Computed values

## La$_4$SeS$_3$Cl$_4$ (Pm)
HSE06 results
average electron effective mass: 0.68 m_e

## CaZnSn (P4/nmm)
MS2 results
remark: doubtful: it includes the strain energy of another functional's geometry
E$_f$: -0.49 eV/atom

## MoRu (Pmma)
PBEsol+DMFT results
computed bandgap: 0.00 eV
experimental value: Mo0.5Ru0.5 (alloy): band gap = 0 eV (a metal, no gap)

## BaPtAlSn2 (Imm2)
HSE06 results
volume: 25.2 Å³/atom

## LiCa$_2$BiO (P4/mmm)
LDA results
E$_f$: -1.91 eV/atom

## MnAl$_2$S$_2$Se$_2$ (P1)
PBEsol results
net magnetization: 0.71 μB per atom

## LuSBr (Pmmn)
HISS results
computed bandgap: 4.31 eV

## CsCuC$_2$ (P4/mmm)
AFQMC results
cohesive energy per atom: 4.659 eV/atom

## ThCdNAs (R$\bar{3}$m), +0.75% uniaxial strain along [11-20]
r²SCAN results
remark: without LO-TO splitting
ω$_{max}$(Γ): 540 cm-1

## Mg$_2$Ge (dimagnesium germanide) (P4/nmm)
TASK results
density of electronic states g(E) within roughly 0.2 eV on either side of the Fermi level: 0.169 states/eV per atom

## MgZn$_2$Se$_3$ (Cm)
optB88-vdW results
volume: 24.5 Å³/atom

## Rb$_2$NaRhH$_6$ (P$\bar{3}$m1)
BLYP results
volume: 19.4 Å³/atom

## Sr$_3$Ca$_3$SiS$_8$ (R$\bar{3}$m)
r²SCAN+rVV10 results
direction-averaged hole mass m$_h$ (harmonic mean): 0.631 m_e

## SrCaAuSb (F$\bar{4}$3m), -0.75% uniaxial strain along [100]
PET-OMAD-S (machine-learned potential) results
remark: without LO-TO splitting
ω$_{max}$(Γ): 157 cm-1

## LiCaCoH$_6$ (F$\bar{4}$3m)
PBEsol results
isotropic shear modulus μ (Hill approximation): 30.95 GPa
E$_{VRH}$: 76.93 GPa
C11: 98.65 GPa
C12: 25.48 GPa
C44: 27.67 GPa

## Nb2WAl (P4/mmm)
HSE06 results
volume: 16.7 Å³/atom

## AlB$_2$N$_2$P (I$\bar{4}$m2)
PET-OMat-S (machine-learned potential) results
E$_f$: -0.62 eV/atom

## Li$_2$HgGeTe$_4$ (I$\bar{4}$2m)
r²SCAN results
E$_f$: -0.52 eV/atom

## NaTlCaS$_2$ (C2/m)
evGW0@PBEsol results
computed minimum vertical band gap: 3.288 eV

## Ga$_3$P$_2$As (P3m1), -2.25% biaxial strain in the (0001) plane, other dimensions held
GW (G0W0@PBE) results
computed bandgap: 1.66 eV

## Nb$_2$Ta (C2/m), +0.5% uniaxial strain along [100]
rev-vdW-DF2 results
volume: 17.9 Å³/atom

## MgZnZr$_2$Bi$_2$ (Imma)
PET-OMAD-S (machine-learned potential) results
volume: 23.2 Å³/atom

## CaCu$_2$O$_3$ (Cmmm)
HSE12 results
density of electronic states g(E) within roughly 0.2 eV on either side of the Fermi level: 0.209 states/eV per atom

## HfOS (P4/nmm)
r²SCAN results
volume: 13.3 Å³/atom